crystal; symmetry; method; E_form [eV/atom]
LiLuTi2O6; Pmc21; DFT-r2SCAN; -3.37